Simulation summary

palladium platinum antimonide (Pd4Pt4Sb) in I4/mmm, tetragonal; r²SCAN; partial DOS of Pd 4d states at EF per eV and Pd atom: 0.77; partial DOS of Pt 5d states at EF per eV and Pt atom: 1.06; partial DOS of Sb 5s states at EF per eV and Sb atom: 0.11; partial DOS of Sb 5p states at EF per eV and Sb atom: 0.16
BaZn9Al2 intermetallic in I41/amd, tetragonal; r²SCAN; partial DOS of Ba 5d states at EF per eV and Ba atom: 0.56; partial DOS of Zn 3d states at EF per eV and Zn atom: 0.009; partial DOS of Al 3p states at EF per eV and Al atom: 0.26
Zr2CoCu intermetallic in Fm-3m, cubic; r²SCAN; partial DOS of Zr 4d states at EF per eV and Zr atom: 0.89; partial DOS of Co 3d states at EF per eV and Co atom: 0.23; partial DOS of Cu 3d states at EF per eV and Cu atom: 0.13
VWMo in Cm; r²SCAN; partial DOS of V 3d states at EF per eV and V atom: 0.59; partial DOS of W 5d states at EF per eV and W atom: 0.29; partial DOS of Mo 4d states at EF per eV and Mo atom: 0.30
Mg3Ag4Zn2In2 intermetallic in P-3m1, trigonal; r²SCAN; partial DOS of Ag 4d states at EF per eV and Ag atom: 0.030; partial DOS of Zn 3d states at EF per eV and Zn atom: 0.003; partial DOS of In 5s states at EF per eV and In atom: 0.066; partial DOS of In 5p states at EF per eV and In atom: 0.36
Ca2LaIr intermetallic in Pnma, orthorhombic; r²SCAN; partial DOS of Ca 3d states at EF per eV and Ca atom: 0.33; partial DOS of La 5d states at EF per eV and La atom: 0.95; partial DOS of La 4f states at EF per eV and La atom: 0.040; partial DOS of Ir 5d states at EF per eV and Ir atom: 0.19
ScAuGaAl intermetallic in Pmmm, orthorhombic; r²SCAN; partial DOS of Sc 3d states at EF per eV and Sc atom: 0.67; partial DOS of Au 5d states at EF per eV and Au atom: 0.12; partial DOS of Ga 4s states at EF per eV and Ga atom: 0.026; partial DOS of Ga 4p states at EF per eV and Ga atom: 0.22; partial DOS of Al 3p states at EF per eV and Al atom: 0.23
Fe2RhPt6 intermetallic in C2/m, monoclinic; r²SCAN; partial DOS of Fe 3d states at EF per eV and Fe atom: 0.72; partial DOS of Rh 4d states at EF per eV and Rh atom: 1.03; partial DOS of Pt 5d states at EF per eV and Pt atom: 0.67
Rh2Ir3Pt2 intermetallic in Cmmm, orthorhombic; r²SCAN; partial DOS of Rh 4d states at EF per eV and Rh atom: 1.47; partial DOS of Ir 5d states at EF per eV and Ir atom: 0.99; partial DOS of Pt 5d states at EF per eV and Pt atom: 0.82
WPd6Au in P4/mmm; r²SCAN; partial DOS of W 5d states at EF per eV and W atom: 0.88; partial DOS of Pd 4d states at EF per eV and Pd atom: 0.20; partial DOS of Au 5d states at EF per eV and Au atom: 0.20
Zr2IrZn intermetallic in P21/m, monoclinic; r²SCAN; partial DOS of Zr 4d states at EF per eV and Zr atom: 0.55; partial DOS of Ir 5d states at EF per eV and Ir atom: 0.17; partial DOS of Zn 3d states at EF per eV and Zn atom: 0.013
SrNi2Cu intermetallic in R-3m, rhombohedral; r²SCAN; partial DOS of Sr 4d states at EF per eV and Sr atom: 0.20; partial DOS of Ni 3d states at EF per eV and Ni atom: 1.01; partial DOS of Cu 3d states at EF per eV and Cu atom: 0.18
Nb2Ru4Zn3 in P-3m1; r²SCAN; partial DOS of Nb 4d states at EF per eV and Nb atom: 0.29; partial DOS of Ru 4d states at EF per eV and Ru atom: 0.40; partial DOS of Zn 3d states at EF per eV and Zn atom: 0.014
La3Cu2In4 intermetallic in C2/m, monoclinic; r²SCAN; partial DOS of La 5d states at EF per eV and La atom: 1.17; partial DOS of La 4f states at EF per eV and La atom: 0.067; partial DOS of Cu 3d states at EF per eV and Cu atom: 0.11; partial DOS of In 5s states at EF per eV and In atom: 0.022; partial DOS of In 5p states at EF per eV and In atom: 0.29
YRuPdGe2 in I-4m2; r²SCAN; partial DOS of Y 4d states at EF per eV and Y atom: 0.70; partial DOS of Ru 4d states at EF per eV and Ru atom: 0.79; partial DOS of Pd 4d states at EF per eV and Pd atom: 0.22; partial DOS of Ge 4s states at EF per eV and Ge atom: 0.027; partial DOS of Ge 4p states at EF per eV and Ge atom: 0.24
GdMgAu in P-62m; r²SCAN; partial DOS of Gd 5d states at EF per eV and Gd atom: 1.13; partial DOS of Gd 4f states at EF per eV and Gd atom: 0.061; partial DOS of Au 5d states at EF per eV and Au atom: 0.060
LaNiPdSbAs in P4/nmm; r²SCAN; partial DOS of La 5d states at EF per eV and La atom: 0.34; partial DOS of La 4f states at EF per eV and La atom: 0.086; partial DOS of Ni 3d states at EF per eV and Ni atom: 0.42; partial DOS of Pd 4d states at EF per eV and Pd atom: 0.33; partial DOS of Sb 5s states at EF per eV and Sb atom: 0.034; partial DOS of Sb 5p states at EF per eV and Sb atom: 0.21
La4Ir2Pt intermetallic in I-42d, tetragonal; r²SCAN; partial DOS of La 5d states at EF per eV and La atom: 0.18; partial DOS of La 4f states at EF per eV and La atom: 0.023; partial DOS of Ir 5d states at EF per eV and Ir atom: 0.052; partial DOS of Pt 5d states at EF per eV and Pt atom: 0.032
TaFe2Pd8 intermetallic in C2/m, monoclinic; r²SCAN; partial DOS of Ta 5d states at EF per eV and Ta atom: 0.84; partial DOS of Fe 3d states at EF per eV and Fe atom: 0.71; partial DOS of Pd 4d states at EF per eV and Pd atom: 0.25
Hf2ZrSn intermetallic in P4/mmm, tetragonal; r²SCAN; partial DOS of Hf 5d states at EF per eV and Hf atom: 0.72; partial DOS of Zr 4d states at EF per eV and Zr atom: 1.10; partial DOS of Sn 5s states at EF per eV and Sn atom: 0.017; partial DOS of Sn 5p states at EF per eV and Sn atom: 0.32
Sc2AgIn5 intermetallic in Pbam, orthorhombic; r²SCAN; partial DOS of Sc 3d states at EF per eV and Sc atom: 0.74; partial DOS of Ag 4d states at EF per eV and Ag atom: 0.053; partial DOS of In 5s states at EF per eV and In atom: 0.039; partial DOS of In 5p states at EF per eV and In atom: 0.21
TbCo2In in Pmma; r²SCAN; partial DOS of Tb 5d states at EF per eV and Tb atom: 0.59; partial DOS of Co 3d states at EF per eV and Co atom: 0.63; partial DOS of In 5s states at EF per eV and In atom: 0.022; partial DOS of In 5p states at EF per eV and In atom: 0.24
niobium phosphide (Nb3P) in I-4, tetragonal; r²SCAN; partial DOS of Nb 4d states at EF per eV and Nb atom: 0.76; partial DOS of P 3p states at EF per eV and P atom: 0.081
ScFePd6 intermetallic in Fm-3m, cubic; r²SCAN; partial DOS of Sc 3d states at EF per eV and Sc atom: 0.32; partial DOS of Fe 3d states at EF per eV and Fe atom: 0.32; partial DOS of Pd 4d states at EF per eV and Pd atom: 0.40